First-principles data

iron gallium germanide (Fe3Ga3Ge4) (space group Im-3m) was studied in r²SCAN, where its magnetic moment per atom equals 0.00 μB/atom.
bismuth aluminum oxide (Bi2AlO5) (space group P1) was studied in r2SCAN+rVV10, where its formation energy equals -1.87 eV per atom.